Simulation summary

The neutral Au vacancy (site 1 of 2) in InAu6Mg (space group P-6m2) (24 atoms/cell) was studied in PBEsol, where its density of states within about 0.4 eV of the Fermi level equals 0.335 states/eV per atom.
The neutral C interstitial in Zr3HfP4 (space group Pm-3m) (32 atoms/cell) was studied in r²SCAN+SOC, where its density of states within about 0.4 eV of the Fermi level equals 0.413 states/eV per atom.
Ni2Mo (space group P6/mmm) was studied in PBEsol, where its density of states within about 0.4 eV of the Fermi level equals 1.128 states/eV per atom.
Zn-site In in Zn2Ru2YC (space group P4/mmm) (12.5% In doping) was studied in HSE06, where its density of states within about 0.4 eV of the Fermi level equals 0.303 states/eV per atom.
Within HSE06, a neutral Al vacancy in BaZn2Al (space group R-3m) (32-atom cell) is found to have a density of states within about 0.4 eV of the Fermi level of 0.553 states/eV per atom.
Within BEEF-vdW, V (space group Im-3m) is found to have a density of states within about 0.4 eV of the Fermi level of 1.732 states/eV per atom.
Within r²SCAN, Al-site As in L21 AlCo2Mn (sublattice concentration 1/8) is found to have a density of states within about 0.4 eV of the Fermi level of 0.580 states/eV per atom, a spin polarisation near the Fermi level of 36.69 %, a net spin moment of the cell of 34.47 μB and a largest spin moment on one atom of 3.025 μB.
A neutral native Nb interstitial in Nb4Ba5LiO15 (space group R-3m) (25 atoms/cell) was studied in PBEsol, where its density of states within about 0.4 eV of the Fermi level equals 0.271 states/eV per atom.